Simulation summary

Task: estimate the rev-vdW-DF2 result for SiH3Cl on Ni/Si-terminated NiSi(111) (remark: this method missed its lab check on binding energies).
Answer: harmonic Gibbs free energy of adsorption at 10 Pa and 200 °C 0.72 eV, harmonic Gibbs free energy of adsorption at 10 Pa and 300 °C 0.93 eV and harmonic Gibbs free energy of adsorption at 10 Pa and 400 °C 1.13 eV

Task: estimate the RPBE//rev-vdW-DF2 result for HCl adsorbed on Ni-terminated δ-Ni2Si(100) (axes b < a < c) (remark: the same calculation in rev-vdW-DF2 missed its lab check on binding energies; some starts fell apart, so it may be short-lived).
Answer: harmonic Gibbs free energy of adsorption at 10 Pa and 200 °C 0.87 eV, harmonic Gibbs free energy of adsorption at 10 Pa and 300 °C 1.07 eV and harmonic Gibbs free energy of adsorption at 10 Pa and 400 °C 1.26 eV

Q: What does rev-vdW-DF2 give for surface-bound SiO on silicon-terminated NbSi2(10-12) (remark: this method missed its lab check on binding energies)?
A: The harmonic Gibbs free energy of adsorption at 10 Pa and 200 °C is -1.52 eV, the harmonic Gibbs free energy of adsorption at 10 Pa and 300 °C is -1.27 eV and the harmonic Gibbs free energy of adsorption at 10 Pa and 400 °C is -1.03 eV.

Task: estimate the RPBE//rev-vdW-DF2 result for CH3 adsorbed on Al-terminated RuAl(100) (remark: the same calculation in rev-vdW-DF2 missed its lab check on binding energies).
Answer: harmonic Gibbs free energy of adsorption at 10 Pa and 200 °C -0.87 eV, harmonic Gibbs free energy of adsorption at 10 Pa and 300 °C -0.65 eV and harmonic Gibbs free energy of adsorption at 10 Pa and 400 °C -0.43 eV

Task: estimate the rev-vdW-DF2 result for CH3NCH2 adsorbed on Hf/N-terminated HfN(100) (remark: this method missed its lab check on binding energies; the program warned about an electronic state).
Answer: harmonic Gibbs free energy of adsorption at 10 Pa and 200 °C -0.72 eV, harmonic Gibbs free energy of adsorption at 10 Pa and 300 °C -0.46 eV and harmonic Gibbs free energy of adsorption at 10 Pa and 400 °C -0.21 eV

Q: What does optB88-vdW//rev-vdW-DF2 give for Al(MeCp)I2 adsorbed on Al/Sc-terminated Al3Sc(111) (remark: the same calculation in rev-vdW-DF2 missed its lab check on binding energies)?
A: The harmonic Gibbs free energy of adsorption at 10 Pa and 200 °C is -1.22 eV, the harmonic Gibbs free energy of adsorption at 10 Pa and 300 °C is -0.95 eV and the harmonic Gibbs free energy of adsorption at 10 Pa and 400 °C is -0.67 eV.

Q: What does optB88-vdW//rev-vdW-DF2 give for Ir(EtCp)(cod) adsorbed on Si-terminated IrSi(011) (axes b < a < c) (cod: 1,5-cyclooctadiene) (remark: the same calculation in rev-vdW-DF2 missed its lab check on binding energies)?
A: The harmonic Gibbs free energy of adsorption at 10 Pa and 200 °C is -0.02 eV, the harmonic Gibbs free energy of adsorption at 10 Pa and 300 °C is 0.28 eV and the harmonic Gibbs free energy of adsorption at 10 Pa and 400 °C is 0.58 eV.

Task: estimate the r2SCAN+rVV10//rev-vdW-DF2 result for SiH2I2 adsorbed on the TiSi2 (131) facet terminated by silicon and titanium (C54 structure, a axis shortest, c axis longest) (remark: the same calculation in rev-vdW-DF2 missed its lab check on binding energies; an adsorbate has partly split; some starts fell apart, so it may be short-lived).
Answer: harmonic Gibbs free energy of adsorption at 10 Pa and 200 °C -0.94 eV, harmonic Gibbs free energy of adsorption at 10 Pa and 300 °C -0.68 eV and harmonic Gibbs free energy of adsorption at 10 Pa and 400 °C -0.41 eV

Task: estimate the r2SCAN+rVV10//rev-vdW-DF2 result for the AlHF2/Ir(111) adsorption system (remark: the same calculation in rev-vdW-DF2 missed its lab check on binding energies; a bond is so stretched that an adsorbate may be little more than its pieces).
Answer: harmonic Gibbs free energy of adsorption at 10 Pa and 200 °C -1.86 eV, harmonic Gibbs free energy of adsorption at 10 Pa and 300 °C -1.61 eV and harmonic Gibbs free energy of adsorption at 10 Pa and 400 °C -1.37 eV

Task: estimate the optB88-vdW//rev-vdW-DF2 result for CH3 on Co/Si-terminated CoSi(100) (remark: the same calculation in rev-vdW-DF2 missed its lab check on binding energies).
Answer: harmonic Gibbs free energy of adsorption at 10 Pa and 200 °C -0.97 eV, harmonic Gibbs free energy of adsorption at 10 Pa and 300 °C -0.72 eV and harmonic Gibbs free energy of adsorption at 10 Pa and 400 °C -0.47 eV

Task: estimate the r2SCAN+rVV10//rev-vdW-DF2 result for Si-terminated hexagonal MoSi2(10-11) with adsorbed CH3NCH2 (remark: the same calculation in rev-vdW-DF2 missed its lab check on binding energies).
Answer: harmonic Gibbs free energy of adsorption at 10 Pa and 200 °C -0.80 eV, harmonic Gibbs free energy of adsorption at 10 Pa and 300 °C -0.51 eV and harmonic Gibbs free energy of adsorption at 10 Pa and 400 °C -0.23 eV

Q: What does RPBE//rev-vdW-DF2 give for the SiF2/Ru(0001) adsorption system (remark: the same calculation in rev-vdW-DF2 missed its lab check on binding energies)?
A: The harmonic Gibbs free energy of adsorption at 10 Pa and 200 °C is -0.98 eV, the harmonic Gibbs free energy of adsorption at 10 Pa and 300 °C is -0.73 eV and the harmonic Gibbs free energy of adsorption at 10 Pa and 400 °C is -0.49 eV.